| Formula | Symmetry | System | Functional | Remark | Result | experimental value |
|---|---|---|---|---|---|---|
| Mn3CoNiB5 | Cmcm | - | r2SCAN | - | largest atomic moment 2.39 μB; magnetisation 0.00 T; size of the spin polarisation at Fermi level 0.00 %; lead of parallel spins over the best other order -5 meV per magnetic atom | - |
| SbS2 | C2/m | - | r2SCAN+rVV10 | - | energy of formation -0.3 eV per atom | - |
| TiRhInO5 | Cc | - | r2SCAN | - | volume 11 Å³ per atom | - |
| rubidium hexafluorosilicate | Immm | - | r2SCAN | - | density 3.30 g/cm³; cohesive energy 4.54 eV/atom | Rb2SiF6 (Fm-3m): density = 3.332 g/cm³ |
| ZnTc4W2Hf3 | P4/mmm | - | the RPA on the bulk modulus (on r2SCAN's orbitals) | - | bulk modulus by the RPA 209 GPa | - |
| PtY2As2 | Ibam | - | r2SCAN | - | energy of formation -1.4 eV per atom | - |
| Ti4Ni5Ba4O20 | P3m1 | - | r2SCAN+U | - | energy of formation -2.4 eV per atom | - |
| La2NI3 | P-1 | - | HSE06 | - | calculated band gap 3.6 eV | - |
| Ni2Sc2O5 | Cmc21 | - | r2SCAN+U | - | net moment 0.0 μB per atom | - |
| Ti3N3Te | P4/mmm | non-spin-polarized | r2SCAN | - | calculated band gap 0.0 eV | - |
| (011) FeMnB surface | C2/m | - | r2SCAN | - | work function 4.8 eV | - |
| LuTi3Nb2Mn12 | Cm | - | r2SCAN | the magnetic order is undecided | largest atomic moment 3.16 μB; magnetisation 0.05 T; size of the spin polarisation at Fermi level 0.00 % | - |
| Al16Fe32WV15 | Im-3m | double counting: fixed, bands: r2scan, kelvin: 600 | r2SCAN+DMFT at 600 K with a fixed double counting, paramagnetic | - | paramagnet's gap by DMFT 0.0 eV; mass enhancement by DMFT 1.17; electronic heat capacity coefficient γ by DMFT, per formula unit 23.8 mJ/(mol K²); paramagnet's largest lasting local moment along one axis by DMFT 0.08 μB; largest instantaneous local moment along one axis by DMFT 1.59 μB | - |
| Ti2O3(NO3)2 | P-1 | - | r2SCAN+U+rVV10 | - | calculated least direct gap 3.30 eV | - |
| CrAu2PtO6 | P2/m | - | r2SCAN+U | - | energy of formation -0.9 eV per atom | - |
| CuBa4N3 | P-1 | - | r2SCAN | - | density 5.00 g/cm³; energy above competing phases 29 meV/atom; cohesive energy 3.85 eV/atom | - |